We ran PBEsol ΔSCF on r2SCAN+rVV10 geometries on an N atom (in H3N2; bonded to 2 H and N, and to Ga of the surface; donating an H bond to N) of the adsorbed product of the step N2H4 → NHNH2* + H* (N2H4 dissociates at a bond to H) on clean GaN(10-10) surface (areal coverage of 1.01 per square nanometer) (remark: not checked against measurements; the product may have lower forms) and found that its ΔBE(N 1s) vs. N bonded to 2 H and N in N2H4(g) is -0.25 eV.